Compound, Symmetry, System, Functional, Remark, Result
an N vacancy near the interface of Si3N4 on the polar faces of Al0.25Ga0.75N, -, "5.3 Å into the amorphous Si3N4 from interface 2, the N face, (000-1), of Al0.25Ga0.75N against Si3N4, at a site bonded to 3 Si", DFT-r2SCAN, one site in one model; includes a wider rearrangement of the stack; not converged with the cell's size; the same calculation in HSE06 missed its lab check, transition level above valence band of Al0.25Ga0.75N (+3/+1) 1.39 eV
amorphous In-Zn oxide (In:Zn = 2:1), -, hydroxyl's O at interstitial H (charge +1), LAK ΔSCF on r2SCAN geometries, "a learned potential made the glass; without the cell's charged background, about 0.2 eV higher per unit of positive charge; some sites include a lasting rearrangement of the glass", "core-level O 1s binding-energy shift (relative to its element's mean in the defect-free film, mean over 8 sites) 1.67 eV; core-level O 1s binding-energy shift (relative to its element's mean in the defect-free film, lowest of 8 sites) 1.10 eV; core-level O 1s binding-energy shift (relative to its element's mean in the defect-free film, highest of 8 sites) 2.41 eV"
"initially bare MgO(100), after adsorbing 5.7 HCl per nm²", -, 1.41 nm² cell, r2SCAN+rVV10, "a rebuilt layer, which a real surface needn't reach", shift of the vacuum level from the unmodified surface (against the potential deep in the slab) 2.55 eV
Si dangling bond (backed by two O and one Ge) near the interface of SiO2 on Ge(001), -, "1.1 Å into the amorphous SiO2 from interface 2, total charge +1, reaction: Si-H + H on an anion → bare Si + H2", DFT-HSE06, one path at one site in one model; the bonds that change differ from those named; the reactants have a lower arrangement; this method missed its lab check, "energy of the initial state relative to the neutral dangling bond alone, H2 in the gas and a hole at the valence edge of Ge -0.64 eV"
"OH- and NH-terminated β-Si3N4(0001) (6.0 OH/nm², 6.0 NH/nm²)", -, "reaction O-H* + Mo(NMe2)4 → O-Mo(NMe2)3* + HNMe2 (Mo(NMe2)4 = tetrakis(dimethylamido)molybdenum), 1.50 nm² supercell", ωB97M-V//r2SCAN+rVV10, not checked against measurements; the slab has a lower form, reaction energy (from the separated reactants to the separated products) -1.07 eV
α-cristobalite SiO2(101) with 4.9 single silanols per nm², -, "band of the rock of CH3 bonded to N (mixed with the antisymmetric deformation of CH3 bonded to N; the 2nd highest in wavenumber of 5 such; one mode per cell) at the reacting site after the step O-H* + SiMe2(NMe2)2 → O-SiMe(NMe2)2* + CH4, 1.6 nm² cell", DFT-PBEsol, "not checked against measurements; the product may have lower forms; rough, from few k-points", "infrared intensity (per cell, summed over both in-plane directions) 48 km/mol"
the gas-phase dissociation Zr(OEt)3 → Zr(OEt)2 + OEt, -, -, B2GP-PLYP-D3(BJ)//ωB97X-D3(BJ), not checked against measurements; a ground state's spin is unsure; a structure keeps a stray imaginary mode, bond dissociation energy at 0 K 5.29 eV
Mo-site Co in free-standing 2H-MoTe2 single layer, -, -, rev-vdW-DF2, such values missed their lab check, transition level above valence band (0/-1) 0.80 eV; transition level below conduction band (0/-1) 0.31 eV; transition level relative to the vacuum level (0/-1) -4.28 eV; transition level above valence band (-1/-2) 1.62 eV; transition level below conduction band (-1/-2) -0.51 eV; transition level relative to the vacuum level (-1/-2) -3.46 eV
clean Ru(0001), -, "reaction [C2H3O2]* + RuCpEt(CO)2 → [C2H3O2]Ru(C5H5)Et(CO)* + CO (RuCpEt(CO)2 = dicarbonyl(cyclopentadienyl)(ethyl)ruthenium) at a full inhibitor layer of acetic acid (bound by AcOH → C2H3O2* + ½ H2; 7.6 per nm²), less one molecule per cell,, 1.57 nm² supercell, gas pressure 10 Pa", transition-state theory on r2SCAN+rVV10, "not checked against measurements; from a constrained structure, not a true saddle; with estimated vibrations", log10 of the prefactor of the reaction from the adsorbed state in s⁻¹ (250 °C) 11.1; log10 of the rate constant of the reaction from the adsorbed state in s⁻¹ (250 °C) -16.3
"free-standing Hf0.5Zr0.5O2 slab (parent phase: non-polar orthorhombic Pbcn, orientation: (001), cation layers: 8)", -, "indices defined for lattice constants 5.0, 5.7, 5.2 Å, hafnium and zirconium occupying alternate planes, nothing adsorbed", LDA on r2SCAN+rVV10 geometries, not checked against measurements, surface energy (mean of both faces) 1.8 J/m²; energy relative to the bulk monoclinic (P21/c) phase 591.2 meV per cation; energy of the crystal that it was cut from relative to the bulk monoclinic (P21/c) phase 194.3 meV per cation; magnitude of the difference between its faces' vacuum levels 0.00 eV
"InGaZnO4 (amorphous, quench rate = 270 K/ps)", -, "O atom (bonded to 1 In, 2 Ga and 1 Zn; 3.86 Å from the defect) at interstitial H (charge -1; as H on metal; nearest metals Zn at 1.7 Å, In at 1.9 Å, Ga at 2.9 Å, In at 3.1 Å and Ga at 3.5 Å)", HSE06 on r2SCAN geometries, such values missed their lab check; a learned potential made the glass; usually not the lowest form at this charge; includes a lasting rearrangement of the glass, quadrupole coupling C_Q of ¹⁷O 2.90 MHz
clean Si(100)-p(2×2) with buckled dimers, -, "surface Si atom (bonded to 3 Si, and to Si of the adsorbate; 0.3 Å below the adsorbate-free surface's top heavy atom) beside reacted SiHCl3 (split into Cl2HSi (on Si) and Cl (on Si)), at a coverage of 0.85/nm²", PBEsol ΔSCF on r2SCAN+rVV10 geometries, "its lab check passed, but had no case like this; other products may be lower", "core-level Si 2p3/2 binding energy (from the vacuum level of the adsorbate-free surface, calibrated to one measured line) 104.53 eV; core-level Si 2p3/2 binding-energy shift (relative to the substrate's own line) 0.19 eV"
clean TiN (100) facet, -, "reaction WF6 → WF5* + F* at a full inhibitor layer of aniline (bound by aniline → C6H6N* + ½ H2; 4.5 per nm²), 1.78 nm² supercell", rev-vdW-DF2//r2SCAN+rVV10, "not checked against measurements; from a constrained structure, not a true saddle; the top may be a constrained point on the way into the layer", "transition-state energy (relative to the separated reactants) 1.13 eV; shift of the transition-state energy by the inhibitor (inhibited less uninhibited surface, each at its best site) 3.49 eV"
an isolated pair of neutral H and V atoms, -, "lowest electronic state found, positive if the V end is positive", scalar-relativistic r2SCAN, -, dipole moment (0.6 Å apart) 0.89 D; dipole moment (0.7 Å apart) 1.07 D; dipole moment (0.8 Å apart) 1.17 D; dipole moment (0.9 Å apart) 1.22 D; dipole moment (1 Å apart) 1.24 D; dipole moment (1.1 Å apart) 1.30 D
copper, Fm-3m, "N adatom on the (100) surface, unreconstructed vicinal (9 -1 1) surface, steps along [011], terrace width 11.4 Å, one N per 7.6 Å of step length, N at a step site, bound to 2 step-edge and 2 terrace Cu atoms", DFT-PBEsol, not checked against measurements, energy relative to its best terrace site 0.05 eV
niobium disilicide, P6222, "O atoms randomly occupying interstitial sites, defect-to-lattice-site ratio 5.8:100, frozen ions, orientationally averaged", LDA + Kubo-Greenwood on PBEsol geometries, not checked against measurements, residual resistivity 201 μΩ cm; residual resistivity per defect concentration 35 μΩ cm per % of sites
the reactant complex of the gas-phase oxidative addition MoCp2 + Si2H6 → Mo(SiH3)2Cp2, -, triplet, ωB97X-D3(BJ), -, entropy at 298 K and 1 bar relative to the separated reactants -139.2 J/(mol K); total Hirshfeld charge on the first reactant's atoms 0.03 e; net spin population on the first reactant's atoms 1.97
germanium, Fd-3m, "substitutional Ga on the Ge site at the 90° Shockley partial dislocation, Burgers vector 1/6⟨112⟩, line along ⟨110⟩, glide plane (111), core structure: glide set, with the double-period reconstruction, one defect per 16.1 Å of line", DFT-r2SCAN, -, "distance from Ga to its nearest atom (at the core, charge -1) 2.46 Å; Löwdin charge of Ga (at the core, charge -1) -0.10 e; distance of its best site from the core's centre (charge -1) 4.3 Å; excess Voronoi volume of its best site in the clean core (charge -1) 7.2 %"
"Hf0.5Zr0.5O2 + 3.12 at.% Ca (cation basis), orthorhombic Pbca, antipolar, with 1.56% of O sites empty to balance the dopant charge", -, "in-plane cell vectors of the polar phase's (001) plane scaled by +1% biaxial strain, own orientation of lowest energy, one special quasi-random Zr16Hf15CaO63 cell", DFT-r2SCAN, not checked against measurements, energy relative to the polar Pca21 film -15.0 meV per formula unit
gas-phase reaction ScI → Sc + I, -, -, ωB97M-V//PBE0-D3(BJ), not checked against measurements; spin-contaminated; a ground state's spin is unsure, bond dissociation enthalpy at 298 K 277.6 kJ/mol; Gibbs energy of reaction at 298 K and 1 bar 247 kJ/mol; Gibbs energy of reaction at 500 K and 1 bar 227 kJ/mol; Gibbs energy of reaction at 700 K and 1 bar 206 kJ/mol
tetragonal (P42/nmc) Hf0.5Zr0.5O2 with La on 6.25% of the cation sites and Ta on 6.25% of the cation sites, -, "stress-free, one quasi-random Hf14Zr14La2Ta2O64 cell", DFT-PBEsol, not checked against measurements, mean optical permittivity 5.39
an isolated pair of neutral B and Ar atoms, -, "lowest electronic state found, spin-unrestricted", scalar-relativistic r2SCAN, -, expectation value of S² (0.7 Å apart) 3.76; expectation value of S² (0.8 Å apart) 0.75; expectation value of S² (0.9 Å apart) 0.76; expectation value of S² (1 Å apart) 0.76; expectation value of S² (1.1 Å apart) 0.76; expectation value of S² (1.2 Å apart) 0.76
W(110) slab with a p(2×1) array of O adatoms in threefold-coordinated hollows (½ monolayer), -, surface W atom (bonded to 2 O and 10 W; 1.1 Å below the surface's top heavy atom; one of 8 alike), r2SCAN+rVV10, -, shortest bond length W-O 2.05 Å; longest bond length W-O 2.07 Å; shortest bond length W-W 2.63 Å; longest bond length W-W 3.19 Å
dissociation step C2_ads → 2 C_ads on Mo(321), -, -, harmonic transition-state theory on rev-vdW-DF2, this method missed its lab check on barriers, "log10 of the forward rate constant in s⁻¹ (200 °C) -3.6; log10 of the forward rate constant in s⁻¹ (300 °C) -0.7; log10 of the forward rate constant in s⁻¹ (400 °C) 1.4; log10 of the backward rate constant in s⁻¹ (300 °C, per site at unit coverages) 1.9"